Ti3GaC [Pm-3m] / PET-OMat-S (machine-learned potential) / lowest optical-branch frequency at the BZ center (negative for an imaginary mode): 167.5 cm^-1
CoCu3In4 [P4/mmm] / r²SCAN / enthalpy of formation: 0.1 eV per atom
SrPdBr6 [R-3] / PET-OMat-S (machine-learned potential) / enthalpy of formation: -1.0 eV per atom
Cs2KSbF6 [Fm-3m] / LAK / cell volume per atom: 21 Å³/atom
Mn2Fe2PdPt5Ni6 [Fmm2] / PET-OMat-S (machine-learned potential) / enthalpy of formation: -0.2 eV per atom
Na2ZrSeO6 [R-3], +2% biaxial strain in the (0001) plane, other dimensions held / PBEsol (remark: doubtful: two programs disagree under PBEsol) / ΔE vs. the undeformed cell: 8.887 meV atom⁻¹
Cd3Hg2S3Te2 [I-4m2], -1.2% uniaxial strain along [001] / SevenNet-0 (machine-learned potential) / ΔE vs. the undeformed cell: 0.293 meV atom⁻¹ / uniaxial stress σ (positive in tension): -0.253 GPa
V4PbSiN2 [P2/m] / PET-OMAD-S (machine-learned potential) (remark: without LO-TO splitting) / maximum zone-center phonon frequency (no LO-TO splitting): 677 cm^-1
Ag2MnSeO6 [R3], spins up-up-down / PBEsol / calculated bandgap: 0.0 eV
YN2 [Fm-3m] / LDA (remark: doubtful: the cell is unstable against strain in DFT) / elastic stiffness coefficient c11: 0.57 GPa / elastic stiffness coefficient c12: 220.2 GPa / elastic stiffness coefficient c44: 60.52 GPa
WC-type ruthenium monoboride, at 3 GPa / HSE06 / density of states within about 0.2 eV of the Fermi energy: 0.186 states/eV per atom / average Fermi velocity: 9.600 10⁵ m/s
Mg4LaAl3 [P4/mmm] / PET-OMat-S (machine-learned potential) / enthalpy of formation: -0.1 eV per atom